Computed values

We ran r2SCAN+rVV10 on the reaction MoF6 → MoF6* (between the inhibitors) at a full inhibitor layer of butanal (bound by butanal → C4H7O* + ½ H2; 5.9 per nm²), less one molecule per cell, on bare Mo(110) (1.54 nm² cell) (remark: not checked against measurements; the adsorbed precursor is ionized, so this holds only at about one per cell; the top may be a constrained point on the way into the layer) and found that its activation barrier (from the adsorbed state) is 0.41 eV.
We ran HSE06-D3(BJ)//r2SCAN+rVV10 on the reaction Si3H8 → SiH(SiH3)2* + H* on buckled-dimer p(2×2) phase of the clean (100) face of germanium (1.28 nm² cell) (remark: r2SCAN+rVV10 missed its lab check on barriers; a lower path may exist) and found that its activation barrier (from the adsorbed state) is 0.66 eV and its transition-state energy (relative to the separated reactants) is -0.44 eV.
We ran optB88-vdW//r2SCAN+rVV10 on the reaction Ir(MeCp)(chd) → Ir(MeCp)* + chd* (Ir(MeCp)(chd) = (1,3-cyclohexadiene)(methylcyclopentadienyl)iridium) on clean Ru(0001) surface (1.01 nm² cell) (remark: r2SCAN+rVV10 missed its lab check on barriers; crowded by its periodic images; the adsorbed molecule has a nearly broken bond; the saddle covers only part of the step) and found that its activation barrier (from the adsorbed state) is 1.07 eV.
When the reaction Ru(EtCp)* + H2 → RuH* + EtCpH on AlN(0001), with NH2 on three in four of the top Al atoms and NH3 on the rest, carrying the product of N-H* + Ru(EtCp)(NC4H4) → N-Ru(EtCp)* + pyrrole (1.00 nm² cell) is calculated with HSE06-D3(BJ)//r2SCAN+rVV10 (remark: not checked against measurements; a higher saddle may lie on the way; the polar slab has an unscreened field; the precursor's own reaction is doubtful), the activation barrier (from the adsorbed state) is 1.29 eV and the transition-state energy (relative to the separated reactants) is 1.20 eV.
When the reaction Mo(NtBu)2(NMe2)2 → Mo(NtBu)2(NMe2)* + NMe2* (Mo(NtBu)2(NMe2)2 = bis(tert-butylimido)bis(dimethylamido)molybdenum) on disordered RuO2 adlayer on Ru(0001) with surface OH coverage of 3.8 per nm² (model of native RuOx on Ru) (1.57 nm² cell) is calculated with r2SCAN+rVV10 (remark: this method missed its lab check on barriers; includes a change of the surface's moments; one patch of a glass that a learned potential made), the activation barrier (from the adsorbed state) is 1.79 eV.
When the reaction Mo(cht)(CO)2* + H2 → Mo(cht)(CO)(H2)* + CO on β-Si3N4(0001) with 6.0 OH and 6.0 NH per nm², carrying the product of Mo(cht)(CO)3 → Mo(cht)(CO)2* + CO (1.50 nm² cell) is calculated with optB88-vdW//r2SCAN+rVV10 (remark: not checked against measurements; a lower path may exist; the precursor's own reaction is doubtful; the slab has a lower form), the activation barrier (from the adsorbed state) is 1.62 eV and the transition-state energy (relative to the separated reactants) is 1.51 eV.
We ran HSE06-D3(BJ)//r2SCAN+rVV10 on the reaction Mo(CO)6 → Mo(CO)5* + CO on hydroxylated rutile SnO2(110), with 4.7 terminal OH and 4.7 bridging OH per nm² (1.29 nm² cell) (remark: r2SCAN+rVV10 missed its lab check on barriers; sensitive to the slab's thickness) and found that its activation barrier (from the adsorbed state) is 1.30 eV and its transition-state energy (relative to the separated reactants) is 0.79 eV.
When the reaction Y(MeCp)3 → C18H20Y* + H* (by C-H scission, with the H going to the surface's N; Y(MeCp)3 = tris(methylcyclopentadienyl)yttrium) on clean TiN(100) (1.16 nm² cell) is calculated with rev-vdW-DF2//r2SCAN+rVV10 (remark: r2SCAN+rVV10 missed its lab check on barriers), the activation barrier (from the adsorbed state) is 1.13 eV and the transition-state energy (relative to the separated reactants) is 0.21 eV.
We ran ωB97M-V//r2SCAN+rVV10 on the reaction Ru(acac)(CO)2* + H2 → RuH(CO)2* + Hacac on amorphous Al2O3 with 7.2 OH per nm², carrying the product of O-H* + Ru(acac)2(CO)2 → O-Ru(acac)(CO)2* + Hacac (2.22 nm² cell) (remark: not checked against measurements; one patch of a glass that a learned potential made; the slab has a lower form) and found that its activation barrier (from the adsorbed state) is 1.13 eV, its transition-state energy (relative to the separated reactants) is 0.23 eV, its reaction energy (from the separated reactants to the adsorbed products) is -0.69 eV, its reaction energy (from the separated reactants to the separated products) is 0.41 eV, its reaction energy (from the separated reactants to the separated products, with the surface annealed) is 0.18 eV and its desorption energy of the gaseous product is 1.10 eV.
When the reaction OH* + PhPO3H2 → C6H6O3P* + H2O (PhPO3H2 = phenylphosphonic acid) on methylated amorphous SiO2 with 2.8 Si-CH3/nm² and 1.4 OH/nm² (model of SiOCH) (1.45 nm² cell) is calculated with HSE06-D3(BJ)//r2SCAN+rVV10 (remark: r2SCAN+rVV10 missed its lab check on barriers; a higher saddle may lie on the way; one patch of a glass that a learned potential made; the slab may have a lower form), the activation barrier (from the adsorbed state) is 1.07 eV and the transition-state energy (relative to the separated reactants) is -0.48 eV.
We ran optB88-vdW//r2SCAN+rVV10 on the reaction Si-H* + MoOCl4 → Si-MoOCl3* + HCl on (2×1)-reconstructed Si(100) with each dimer capped by one NH2 and one H (NH2 groups all on the same side of the row) (1.18 nm² cell) (remark: r2SCAN+rVV10 missed its lab check on barriers; an electron probably moves on adsorption) and found that its activation barrier (from the adsorbed state) is 1.09 eV.
When the reaction MoCl5 → MoCl4* + Cl* at a full inhibitor layer of aniline (bound by aniline → C6H6N* + H*; 3.6 per nm²) on unpassivated (111)-oriented CoSi2 with a terminal Si-Co-Si trilayer (1.10 nm² cell) is calculated with rev-vdW-DF2//r2SCAN+rVV10 (remark: not checked against measurements; an unconfirmed saddle; the adsorbed precursor is ionized, so this holds only at about one per cell), the activation barrier (from the adsorbed state) is 0.52 eV.
We ran ωB97M-V//r2SCAN+rVV10 on the reaction FC6H4NH2* → FC6H4NH2 at a full inhibitor layer of FC6H4NH2 (bound by FC6H4NH2 + OH* → C6H5NF* + H2O; 3.3 per nm²) on amorphous HfO2 with 6.7 OH per nm² (1.19 nm² cell) (remark: r2SCAN+rVV10 missed its lab check on layers' densities and losses; one patch of a glass that a learned potential made; the saddle may be that of another motion) and found that its activation barrier is 0.46 eV.
When the reaction C2H3O2* + H2O → AcOH + OH* at a full inhibitor layer of acetic acid (bound by AcOH + OH* → C2H3O2* + H2O; 4.1 per nm²) on amorphous MoO3 surface bearing 4.1 OH groups per square nanometer, a model of the native oxide on Mo metal (1.46 nm² cell) is calculated with r2SCAN+rVV10 (remark: this method missed its lab check on layers' densities and losses; from a constrained structure, not a true saddle; one patch of a glass that a learned potential made), the activation barrier (from the adsorbed state) is 0.53 eV and the transition-state energy (relative to the separated reactants) is 0.07 eV.
We ran rev-vdW-DF2//r2SCAN+rVV10 on the reaction [C7H17NO2Si]H* + Hf(NMe2)4 → [C7H17NO2Si]Hf(NMe2)3* + HNMe2 (Hf(NMe2)4 = tetrakis(dimethylamido)hafnium) at a full inhibitor layer of (3-aminopropyl)triethoxysilane (bound by APTES → SiC7H18NO2* + C2H5O*; 1.3 per nm²) on clean W(110) surface (1.48 nm² cell) (remark: not checked against measurements; its electronic state is in doubt; the reference layer relaxed to a lower form) and found that its activation barrier (from the adsorbed state) is 0.89 eV.
When the reaction SiMe2(NMe2)2 → C6H17N2Si* + H* (by C-H scission, with the H going to the surface's N; SiMe2(NMe2)2 = bis(dimethylamino)dimethylsilane) on bare cubic TaN(100), distorted (1.54 nm² cell) is calculated with r2SCAN+rVV10 (remark: this method missed its lab check on barriers; a structure isn't fully relaxed; the ideal slab's distortion is peculiar to this cell), the activation barrier (from the adsorbed state) is 0.86 eV and the transition-state energy (relative to the separated reactants) is -1.66 eV.
We ran r2SCAN+rVV10 on the reaction Hf(NMe2)4 → C8H23HfN4* + H* (by C-H scission; Hf(NMe2)4 = tetrakis(dimethylamido)hafnium) on clean Ir(111) surface (1.02 nm² cell) (remark: this method missed its lab check on barriers; crowded by its periodic images) and found that its activation barrier (from the adsorbed state) is 0.63 eV and its transition-state energy (relative to the separated reactants) is -3.48 eV.
When the reaction Mo(PhEt)(PhEt·H)* + H2 → MoH(PhEt)(PhEt·H)* + H* (with that H on an atom that held the fragment) on Mo(PhEt)2-exposed amorphous TiO2 (4.1 OH·nm⁻²) carrying O-Mo(PhEt)(PhEt·H)* from reaction with O-H* (1.46 nm² cell) is calculated with HSE06-D3(BJ)//r2SCAN+rVV10 (remark: not checked against measurements; a lower path may exist; one patch of a glass that a learned potential made; the precursor's own reaction is doubtful), the activation barrier (from the adsorbed state) is 1.29 eV and the transition-state energy (relative to the separated reactants) is 1.17 eV.
When the reaction Ge-H* + MoOCl4 → Ge-MoOCl3* + HCl on Si0.5Ge0.5(100) surface in which each Si–Ge dimer has OH on Si and H on Ge, with the OH alternating between the two sides of the row (1.22 nm² cell) is calculated with rev-vdW-DF2//r2SCAN+rVV10 (remark: r2SCAN+rVV10 missed its lab check on barriers; an electron probably moves on adsorption; one random arrangement of the alloy), the activation barrier (from the adsorbed state) is 0.92 eV.
We ran HSE06-D3(BJ)//r2SCAN+rVV10 on the reaction Mo(NMe2)3* + H2 → MoH(NMe2)2* + HNMe2 on Cu2O(100) with 5.6 bridging OH per nm² (a model of copper's native oxide), carrying the product of O-H* + Mo(NMe2)4 → O-Mo(NMe2)3* + HNMe2 (1.43 nm² cell) (remark: not checked against measurements; its electronic state is in doubt) and found that its activation barrier (from the adsorbed state) is 1.17 eV and its transition-state energy (relative to the separated reactants) is 1.12 eV.
We ran HSE06-D3(BJ)//r2SCAN+rVV10 on the reaction C4H12NOSi* + H* → C4H13NOSi at a full inhibitor layer of bis(dimethylamino)dimethylsilane (bound by SiMe2(NMe2)2 + H* → SiC4H12N* + C2H7N; 2.8 per nm²) on wurtzite-type CoO(0001) surface with a bridging OH coverage of 5.7 nm⁻² (model of the native oxide of Co) (1.40 nm² cell) (remark: r2SCAN+rVV10 missed its lab check on layers' densities and losses; the saddle may be that of another motion) and found that its activation barrier is 2.14 eV.
We ran HSE06-D3(BJ)//r2SCAN+rVV10 on the reaction C6H11* + H2O → C6H12O + H* at a full inhibitor layer of 3-hexyne (bound by hexyne + H* → C6H11*; 2.7 per nm²) on amorphous WO3 with 4.1 OH per nm² (a model of tungsten's native oxide) (1.46 nm² cell) (remark: r2SCAN+rVV10 missed its lab check on layers' densities and losses; an approximate top, which may be no true saddle; one patch of a glass that a learned potential made) and found that its activation barrier (from the adsorbed state) is 2.50 eV and its transition-state energy (relative to the separated reactants) is 2.18 eV.
We ran r2SCAN+rVV10 on the reaction Ru(EtCp)2 → C14H17Ru* + H* (by C-H scission; Ru(EtCp)2 = bis(ethylcyclopentadienyl)ruthenium) at a full inhibitor layer of (dimethylamino)trimethylsilane (bound by SiMe3(NMe2) → SiC4H12N* + CH3*; 1.1 per nm²) on bare WC(0001), W-terminated (0.88 nm² cell) (remark: not checked against measurements; an unconfirmed saddle; crowded by its periodic images) and found that its activation barrier (from the adsorbed state) is 0.84 eV.
When the reaction C6H15O3Si* + H2O → Si(nPr)(OMe)3 + OH* at a full inhibitor layer of trimethoxy(propyl)silane (bound by Si(nPr)(OMe)3 → SiC6H15O3* + ½ H2; 1.8 per nm²) on bare Pt(111) (1.67 nm² cell) is calculated with r2SCAN+rVV10 (remark: this method missed its lab check on layers' densities and losses), the activation barrier (from the adsorbed state) is 1.65 eV, the transition-state energy (relative to the separated reactants) is 1.03 eV, the reaction energy (from the separated reactants to the adsorbed products) is 0.28 eV, the reaction energy (from the separated reactants to the separated products) is 1.64 eV and the desorption energy of the gaseous product is 1.36 eV.
We ran optB88-vdW//r2SCAN+rVV10 on the reaction C6H5S* + H2O → PhSH + OH* at a full inhibitor layer of benzenethiol (bound by PhSH → C6H5S* + ½ H2; 5.4 per nm²) on clean Cu(111) surface (1.48 nm² cell) (remark: r2SCAN+rVV10 missed its lab check on layers' densities and losses; includes a rearrangement of the surface) and found that its activation barrier (from the adsorbed state) is 0.58 eV.
We ran rev-vdW-DF2//r2SCAN+rVV10 on the reaction Mo(CO)6 → Mo(CO)5* + CO* on clean TiC(100) (1.21 nm² cell) (remark: r2SCAN+rVV10 missed its lab check on barriers; the saddle may be that of another motion) and found that its activation barrier (from the adsorbed state) is 0.69 eV and its transition-state energy (relative to the separated reactants) is -0.49 eV.
When the reaction C5H4N* + H2 → pyridine + H* at a full inhibitor layer of pyridine (bound by pyridine → C5H4N* + H*; 3.8 per nm²) on bare C54-TiSi2(001) (1.57 nm² cell) is calculated with optB88-vdW//r2SCAN+rVV10 (remark: r2SCAN+rVV10 missed its lab check on layers' densities and losses; a higher saddle may lie on the way; other bonds change too; the slab has a lower form), the activation barrier (from the adsorbed state) is 1.34 eV and the transition-state energy (relative to the separated reactants) is 1.24 eV.
We ran HSE06-D3(BJ)//r2SCAN+rVV10 on the reaction O-H* + Ru(EtCp)2 → O-Ru(EtCp)* + EtCpH (Ru(EtCp)2 = bis(ethylcyclopentadienyl)ruthenium) on hydroxylated hexagonal La2O3(0001), with 10.0 OH per nm² (1.20 nm² cell) (remark: r2SCAN+rVV10 missed its lab check on barriers; the slab has a lower form; the surface has many forms, and lower ones may exist) and found that its activation barrier (from the adsorbed state) is 2.57 eV and its transition-state energy (relative to the separated reactants) is 1.32 eV.
We ran HSE06-D3(BJ)//r2SCAN+rVV10 on the reaction RuCp2 → Ru(C5H5)* + C5H5* (RuCp2 = bis(cyclopentadienyl)ruthenium) on amorphous InGaZnO4 surface with an OH density of 6.9 nm⁻² (1.16 nm² cell) (remark: r2SCAN+rVV10 missed its lab check on barriers; one patch of a glass that a learned potential made; other bonds change too; the saddle may be that of another motion; the slab has a lower form) and found that its activation barrier (from the adsorbed state) is 2.69 eV and its transition-state energy (relative to the separated reactants) is 1.59 eV.
When the reaction HfCp(NMe2)3 → Hf(C5H5)(NMe2)2* + NMe2* (with further changes of bonds; HfCp(NMe2)3 = (cyclopentadienyl)tris(dimethylamido)hafnium) on clean NiSi(010) facet (space group No. 62 in the Pnma setting, shortest lattice vector b) (1.13 nm² cell) is calculated with RPBE//r2SCAN+rVV10 (remark: r2SCAN+rVV10 missed its lab check on barriers; crowded by its periodic images; the slab has a lower form), the activation barrier (from the adsorbed state) is 0.54 eV and the transition-state energy (relative to the separated reactants) is 1.42 eV.